Formula	Symmetry	Theory	Result
orthorhombic Na5WO4N	Cmc21	r²SCAN+rVV10	net magnetic moment μ 0.0 μB per atom
HfP2S6	Fdd2	r2SCAN	formation energy from the elements -0.8 eV per atom
Ta2H	C222	r2SCAN	volumetric mass density 15.63 g/cc; energy above the lowest-energy combination of other phases 42 meV per atom; E_coh per atom 6.23 eV per atom; total DOS at the Fermi energy 0.49 per eV per atom
hexagonal Ti4AlSnC2	P-6m2	r2SCAN	net magnetic moment μ 0.0 μB per atom